Computed values

| crystal | symmetry | case | theory | remark | theoretical energy band gap [eV] | observed |
|---|---|---|---|---|---|---|
| Ga2Al2As3Sb | Cmm2, orthorhombic | - | LDA | - | 0.44 | - |
| Sr3BeN2O | P4/mmm, tetragonal | at the lattice parameters of Ca3BeN2O | DD-r2SCANH | - | 2.39 | - |
| MgZn4Se2Te3 | I-4m2, tetragonal | +2.4% [001] uniaxial strain | LDA | - | 0.87 | - |
| KSc2BiO6 | R3, rhombohedral | at 8 GPa | evGW0@r2SCAN | - | 3.38 | - |
| InGa2Al2Sb5 | R3m | - | optB86b-vdW | doubtful: the gap is so narrow that the bands may be crossed or inverted | 0.02 | - |
| Rb2SnBrCl3I2 | Fmm2, orthorhombic | - | GW (G0W0@HSE06) | - | 3.82 | - |
| Ag2S3Mo3O16 | C2, monoclinic | - | GW (G0W0@r2SCAN) | - | 4.14 | - |
| GaB3N4 | Pm, monoclinic | at the lattice parameters of ScB3N4 | GFN1-xTB (tight binding) | - | 1.28 | - |
| Ti2MoSn | P4/mmm, tetragonal | - | PBEsol+DMFT | - | 0.00 | - |
| Ga4SnSb2Te | I-42m | at 4 GPa | MS0 | - | 0.50 | - |
| rhombohedral bismuth ferrite | - | biaxial ε∥ = +2%, (10-10) plane | AM05 | - | 0.91 | - |
| In4P2AsSb | P3m1, trigonal | - | PBEsol+D3 | - | 0.00 | - |
| 2H-copper aluminum oxide | P63/mmc, hexagonal | biaxial ε∥ = -1%, (11-20) plane | GLLB-SC | - | 3.50 | - |
| MgZn2Te3 | Imm2, orthorhombic | - | DD-r2SCANH | - | 2.89 | - |
| Cs2Pt | Fm-3m | - | HSE | - | 2.04 | - |
| lithium iodide | P-3m1, trigonal | uniaxial [1-100] strain of +1%, laterally clamped | DD-r2SCANH | - | 6.67 | unstrained LiI (Fm-3m): band gap = 5.9 eV |
| KSiO2H | Cmcm, orthorhombic | - | HSE | - | 6.09 | - |
| MgVI4 | R-3m, rhombohedral | +1.2% [11-20] uniaxial strain | HSE06+D3(BJ) | doubtful: the k-points may have missed a band edge, or a crossing of bands | 3.49 | - |
| CuCdAs | P63mc, hexagonal | at the lattice parameters of CuZnAs | r²SCAN | - | 0.00 | - |
| V3MoS5Se3 | P3m1, trigonal | - | HSE06+D3(BJ) | - | 0.00 | - |
| Na4Au2PBi | Amm2 | - | LDA | doubtful: the gap is so narrow that the bands may be crossed or inverted | 0.10 | - |
| TaMoW2 | Fm-3m | - | rSCAN | - | 0.00 | - |
| MgCd3Te4 | Pmm2, orthorhombic | - | HSE | - | 1.92 | - |
| Ir2Rh2Cu | Cm | - | HSE | - | 0.00 | - |